First-principles data

Crystal; Space group; System; Method; Remark; Result; measured
La2HgPbSi2; Imm2, #44; -; MACE-MPA-0 (machine-learned potential); doubtful: it relaxed to a cell whose proportions differ from the given one's by over 8%; cell volume per atom 26.5 Å^3/atom; -
cubic CsPbF3; -; (001) plane strained biaxially by -1%; WC; without LO-TO splitting; highest phonon wavenumber at q = 0 (without LO–TO splitting) 239 cm⁻¹; -
SiO2; P6422, #181; +4.5% (0001) biaxial strain, out-of-plane dimension fixed; DFT-PBE; -; lowest zone-center optical phonon frequency (negative if imaginary) 128.1 cm⁻¹; -
ordered Ga0.75Al0.25P; Amm2, #38; (001) plane strained biaxially by +1%; DFT-PBE; -; "cell length a 3.934 angstrom; length of lattice vector b 7.865 angstrom; unit-cell edge length c 10.91 angstrom; ρ_calc 3.541 g cm⁻³; average distance from each atom to its closest neighbor 2.392 angstrom; shortest Al–neighbor distance in the first coordination shell 2.388 angstrom"; -
NbMoSe4; -; atomically thin sheet, -1.6% equibiaxial in-plane strain; LDA (VWN); -; D(E) averaged from about 0.2 eV below to about 0.2 eV above EF 0.728 states/eV per atom; -
Au3Bi3In2Sn; P3m1, #156; -; SevenNet-0 (machine-learned potential); -; cell volume per atom 27.7 Å^3/atom; -
TiHfCN; P4/mmm, #123; -; DFT-PBEsol; -; Debye characteristic temperature from elastic data 680.7 K; -
Ge2InGaTe5; P3m1, #156; -; rev-vdW-DF2; -; D(E) averaged from about 0.2 eV below to about 0.2 eV above EF 0.360 states/eV per atom; -
Fe2Ni; P-3m1, #164; -3.6% (0001) biaxial strain, out-of-plane dimension fixed; EAM (force field); -; "E_strain 47.64 meV atom⁻¹; average in-plane stress (σxx + σyy)/2 (tensile > 0) -21.97 GPa"; -
LiF; Fm-3m, #225; +1% [001] uniaxial strain; DFT-PBE; -; calculated band-gap energy 8.83 eV; unstrained LiF (Fm-3m): band gap = 13.7 eV (single crystal, direct)
Ge5Si9; Cm, #8; [001], [010] shear strain component = +1.2%; PET-MAD-S 1.6 (machine-learned potential); -; "E_strain 0.699 meV atom⁻¹; shear stress component 0.768 GPa"; -
HfTiSi2O8; Pmmm, #47; (010) plane strained biaxially by -1.5%; DFT (r2SCAN); -; "longest center-to-vertex distance in the Ti coordination polyhedron 2.027 angstrom; strain perpendicular to the (010) plane 0.534 %"; -
CrNb2S6; -; atomically thin sheet; DFT-PBEsol; -; "spin polarization near EF -18.37 %; maximum site-projected spin moment 2.714 Bohr magnetons"; -
ordered Sc0.8In0.2N; R-3m, #166; -; PET-MAD-S 1.6 (machine-learned potential); -; bulk modulus K 197 GPa; -
LaScO3; R-3c, #167; -; DFT (LDA); -; formation enthalpy -3.92 eV per atom; -
ZrVTa2Ti2C6; P3m1; -; rSCAN; -; calculated band-gap energy 0.00 eV; -
Ag2ZnHgAs2S6; P1, #1; at the lattice parameters of Ag2CdHgAs2S6; DFT (LDA); -; calculated band-gap energy 1.31 eV; -
FeSbO4; Cmmm, #65; -; DFT-PBEsol; -; net magnetization 0.00 μB per atom; -
CdPbSSe; R3m, #160; +2% (10-10) biaxial strain, out-of-plane dimension fixed; DFT-PBEsol; doubtful; E_strain 7.588 meV atom⁻¹; -
orthorhombic PbCl2; -; -; hybrid DFT (HSE06); -; calculated lowest direct bandgap 5.043 eV; band gap = 4.88 eV (orthorhombic, 298 K)
Sc2Se2Te; -; atomically thin sheet; DFT-PBEsol; -; average in-plane Young's modulus of the sheet 75.73 N/m; -
Li2CuBi; Fm-3m, #225; -; r2SCAN+D3(BJ); -; "D(E) averaged from about 0.2 eV below to about 0.2 eV above EF 0.311 states/eV per atom; mean Fermi speed 7.263 10⁵ m/s"; -
ordered ZnS0.875Se0.125; P3m1, #156; -; HSE06@PBE; -; calculated band-gap energy 2.73 eV; -
BaSb2Te4; -; atomically thin sheet, at the lattice parameters of PbSb2Te4; DFT-PBEsol; -; ionization energy 5.24 eV; -
ZrVSi; P4/nmm, #129; [001], [100] shear strain component = +1.5%; DFT-PBE; -; "average distance from each atom to its closest neighbor 2.606 angstrom; shortest V–neighbor distance in the first coordination shell 2.546 angstrom; longest center-to-vertex distance in the V coordination polyhedron 2.612 angstrom"; -
MnCoPtNi; Pmmm; -; DFT-PBEsol; doubtful: it includes the strain energy of another functional's geometry; formation enthalpy -0.12 eV per atom; -
ordered Cd0.5Hg0.5Se; P3m1, #156; -; r2SCAN+rVV10; -; cell volume per atom 28.9 Å^3/atom; -
TiW; Cmmm; +2.4% uniaxial strain along [001]; DFT (r2SCAN); -; "D(E) averaged from about 0.2 eV below to about 0.2 eV above EF 1.357 states/eV per atom; mean Fermi speed 3.994 10⁵ m/s"; -
LuCrO3; Pnma, #62; -; DFT (r2SCAN); not the ground state; maximum site-projected spin moment 2.419 Bohr magnetons; ordered moment = 2.5 μB (orthorhombic perovskite, for Cr, neutron diffraction)
Ga2AlC2; I4/mmm; -; MACE-MPA-0 (machine-learned potential); doubtful: it relaxed to a cell whose proportions differ from the given one's by over 8%; cell volume per atom 12.8 Å^3/atom; -
WMoS2Se2; P-6m2; +1% biaxial strain in the (0001) plane, other dimensions held; rev-vdW-DF2; -; "E_strain 3.039 meV atom⁻¹; average in-plane stress (σxx + σyy)/2 (tensile > 0) 2.434 GPa"; -
HfNbC2; P4/mmm, #123; -; DFT-PBE; -; Debye characteristic temperature from elastic data 636.9 K; -